Calculated properties

Crystal; Case; Method; Hirshfeld charge on Pd [e]; MeCp Hirshfeld charge [e]; Total Hirshfeld charge of the allyl fragment [e]
gaseous Pd(MeCp)(allyl); name: (allyl)(methylcyclopentadienyl)palladium; ωB97X-D3(BJ); 0.60; -0.38; -0.23